DFT results

compound & symmetry & theory & remark & energy relative to the Pmm2 phase [meV/atom] \\
\hline
tetragonal Pb₂ZrSnO₆ & P4mm & revPBE & - & -5.86 \\
Ba2ZrTiO6 & Fm-3m & r2SCAN meta-GGA & doubtful: it includes the strain energy of another functional's geometry & -9.60 \\
trigonal MgZnO₂ & P3m1 & RPBE & doubtful: it includes the strain energy of another functional's geometry & -61.85 \\
orthorhombic Ta₂O₅ (tantalum pentoxide) & Pmmn & optB88-vdW & - & -14.10 \\